Calculated properties

| formula | space group | case | functional | remark | result |
|---|---|---|---|---|---|
| MnFe2Ni9 | P4/mmm | +3% biaxial strain in the (110) plane | SevenNet-l3i5 (machine-learned potential) | - | E$_{strained}$ − E$_{unstrained}$ 20.43 meV/atom; ⟨σ$_{∥}$⟩ (tension positive) 9.686 GPa |
| monoclinic NiTiGe$_{2}$Si$_{2}$ | C2 | - | LDA | - | average volume per atom 13.8 Å^3/atom |
| TiSiO4 | P2 | +3.6% biaxial strain in the (001) plane | GGA-PBE | - | theoretical energy band gap 3.60 eV |
| rhombohedral GaTlSeTe | R3m | - | r2SCAN+D3(BJ) | doubtful: the gap is so narrow that the bands may be inverted | directionally averaged hole effective mass (harmonic mean) 0.096 m₀ |